{"formula": "Y + Ba system (two neutral atoms in free space)", "case": "lowest-energy state found, classical scattering from the repulsive branch, as a function of c.m. collision energy", "xc": "scalar-relativistic ωB97M-V", "remark": "not checked against measurements", "momentum-transfer cross section (at 100 eV) [Å²]": 5.97, "momentum-transfer cross section (at 300 eV) [Å²]": 3.64, "momentum-transfer cross section (at 1000 eV) [Å²]": 1.93, "momentum-transfer cross section (at 3000 eV) [Å²]": 1.03}
{"formula": "Co + Sn system (two neutral atoms in free space)", "case": "lowest-energy state found, classical scattering from the repulsive branch, as a function of c.m. collision energy", "xc": "scalar-relativistic CCSD(T)", "remark": "not checked against measurements; less sure, as one determinant describes the pair poorly", "momentum-transfer cross section (at 100 eV) [Å²]": 4.39, "momentum-transfer cross section (at 300 eV) [Å²]": 2.76}
{"formula": "C + Ir system (two neutral atoms in free space)", "case": "lowest-energy state found, classical scattering from the repulsive branch, as a function of c.m. collision energy", "xc": "scalar-relativistic CCSD(T)", "remark": "not checked against measurements", "momentum-transfer cross section (at 100 eV) [Å²]": 2.54, "momentum-transfer cross section (at 300 eV) [Å²]": 1.60, "momentum-transfer cross section (at 1000 eV) [Å²]": 0.812, "momentum-transfer cross section (at 3000 eV) [Å²]": 0.381}
{"formula": "Ag + Os system (two neutral atoms in free space)", "case": "lowest-energy state found, classical scattering from the repulsive branch, as a function of c.m. collision energy", "xc": "scalar-relativistic MP2", "remark": "not checked against measurements", "momentum-transfer cross section (at 100 eV) [Å²]": 5.20}
{"formula": "Zr + Sb system (two neutral atoms in free space)", "case": "lowest-energy state found, classical scattering from the repulsive branch, as a function of c.m. collision energy", "xc": "scalar-relativistic ωB97M-V", "remark": "not checked against measurements", "momentum-transfer cross section (at 100 eV) [Å²]": 5.51, "momentum-transfer cross section (at 300 eV) [Å²]": 3.41, "momentum-transfer cross section (at 1000 eV) [Å²]": 1.87, "momentum-transfer cross section (at 3000 eV) [Å²]": 1.01}
{"formula": "Na + Nb system (two neutral atoms in free space)", "case": "lowest-energy state found, classical scattering from the repulsive branch, as a function of c.m. collision energy", "xc": "scalar-relativistic PBE0", "remark": "not checked against measurements", "momentum-transfer cross section (at 100 eV) [Å²]": 3.45, "momentum-transfer cross section (at 300 eV) [Å²]": 1.90, "momentum-transfer cross section (at 1000 eV) [Å²]": 0.948, "momentum-transfer cross section (at 3000 eV) [Å²]": 0.441}
{"formula": "Na + Ga system (two neutral atoms in free space)", "case": "lowest-energy state found, classical scattering from the repulsive branch, as a function of c.m. collision energy", "xc": "scalar-relativistic r²SCAN", "remark": "not checked against measurements", "momentum-transfer cross section (at 100 eV) [Å²]": 2.81, "momentum-transfer cross section (at 300 eV) [Å²]": 1.67, "momentum-transfer cross section (at 1000 eV) [Å²]": 0.796, "momentum-transfer cross section (at 3000 eV) [Å²]": 0.363}
{"formula": "He + Hf system (two neutral atoms in free space)", "case": "lowest-energy state found, classical scattering from the repulsive branch, as a function of c.m. collision energy", "xc": "scalar-relativistic ωB97M-V", "remark": "not checked against measurements", "momentum-transfer cross section (at 100 eV) [Å²]": 1.73, "momentum-transfer cross section (at 300 eV) [Å²]": 0.889, "momentum-transfer cross section (at 1000 eV) [Å²]": 0.381, "momentum-transfer cross section (at 3000 eV) [Å²]": 0.154}
{"formula": "Sc + Se system (two neutral atoms in free space)", "case": "lowest-energy state found, classical scattering from the repulsive branch, as a function of c.m. collision energy", "xc": "scalar-relativistic r²SCAN", "remark": "not checked against measurements", "momentum-transfer cross section (at 100 eV) [Å²]": 3.96, "momentum-transfer cross section (at 300 eV) [Å²]": 2.37, "momentum-transfer cross section (at 1000 eV) [Å²]": 1.17, "momentum-transfer cross section (at 3000 eV) [Å²]": 0.578}
{"formula": "K + Y system (two neutral atoms in free space)", "case": "lowest-energy state found, classical scattering from the repulsive branch, as a function of c.m. collision energy", "xc": "scalar-relativistic r²SCAN", "remark": "not checked against measurements", "momentum-transfer cross section (at 100 eV) [Å²]": 4.40, "momentum-transfer cross section (at 300 eV) [Å²]": 2.56, "momentum-transfer cross section (at 1000 eV) [Å²]": 1.25, "momentum-transfer cross section (at 3000 eV) [Å²]": 0.599}
{"formula": "Cl + Se system (two neutral atoms in free space)", "case": "lowest-energy state found, classical scattering from the repulsive branch, as a function of c.m. collision energy", "xc": "scalar-relativistic ωB97M-V", "remark": "not checked against measurements", "momentum-transfer cross section (at 100 eV) [Å²]": 3.79, "momentum-transfer cross section (at 300 eV) [Å²]": 2.22, "momentum-transfer cross section (at 1000 eV) [Å²]": 1.08, "momentum-transfer cross section (at 3000 eV) [Å²]": 0.520}
{"formula": "an isolated pair of neutral Y and Ir atoms", "case": "lowest electronic state found, classical scattering by the repulsive part of the potential, by centre-of-mass energy", "xc": "scalar-relativistic Hartree-Fock", "remark": "not checked against measurements", "momentum-transfer cross section (at 100 eV) [Å²]": 4.88, "momentum-transfer cross section (at 300 eV) [Å²]": 3.28, "momentum-transfer cross section (at 1000 eV) [Å²]": 1.93, "momentum-transfer cross section (at 3000 eV) [Å²]": 1.07}
{"formula": "Al + Tc system (two neutral atoms in free space)", "case": "lowest-energy state found, classical scattering from the repulsive branch, as a function of c.m. collision energy", "xc": "scalar-relativistic LDA", "remark": "not checked against measurements", "momentum-transfer cross section (at 100 eV) [Å²]": 3.59, "momentum-transfer cross section (at 300 eV) [Å²]": 2.16, "momentum-transfer cross section (at 1000 eV) [Å²]": 1.06, "momentum-transfer cross section (at 3000 eV) [Å²]": 0.505}
{"formula": "He + Mn system (two neutral atoms in free space)", "case": "lowest-energy state found, classical scattering from the repulsive branch, as a function of c.m. collision energy", "xc": "scalar-relativistic LDA", "remark": "not checked against measurements", "momentum-transfer cross section (at 100 eV) [Å²]": 1.17, "momentum-transfer cross section (at 300 eV) [Å²]": 0.559, "momentum-transfer cross section (at 1000 eV) [Å²]": 0.220, "momentum-transfer cross section (at 3000 eV) [Å²]": 0.0740}
{"formula": "an isolated pair of neutral Ca and Xe atoms", "case": "lowest electronic state found, classical scattering by the repulsive part of the potential, by centre-of-mass energy", "xc": "scalar-relativistic ωB97M-V", "remark": "not checked against measurements", "momentum-transfer cross section (at 100 eV) [Å²]": 5.34, "momentum-transfer cross section (at 300 eV) [Å²]": 3.06, "momentum-transfer cross section (at 1000 eV) [Å²]": 1.49, "momentum-transfer cross section (at 3000 eV) [Å²]": 0.734}
{"formula": "B + Br system (two neutral atoms in free space)", "case": "lowest-energy state found, classical scattering from the repulsive branch, as a function of c.m. collision energy", "xc": "scalar-relativistic r²SCAN", "remark": "not checked against measurements", "momentum-transfer cross section (at 100 eV) [Å²]": 2.36, "momentum-transfer cross section (at 300 eV) [Å²]": 1.25, "momentum-transfer cross section (at 1000 eV) [Å²]": 0.551, "momentum-transfer cross section (at 3000 eV) [Å²]": 0.221}